Computed values

Within HSE06-D3(BJ)//r2SCAN+rVV10, the reaction O-Zr(NEtMe)3* + N2H4 → O-Zr(NEtMe)2(NHNH2)* + HNEtMe (co-reactant's ligand exchange; following O-H* + Zr(NEtMe)4 → O-Zr(NEtMe)3* + HNEtMe; the grafted Zr is bonded to one O and one OH of the surface) on α-cristobalite SiO2(101) with 4.9 single silanols per nm² (1.63 nm² cell) (remark: r2SCAN+rVV10 missed its lab check on barriers; a barrierless path may exist; a higher saddle may lie on the way; a lower path may exist; other bonds change too) is found to have an E<sub>a</sub>,rev (from adsorbed products) of 1.15 eV.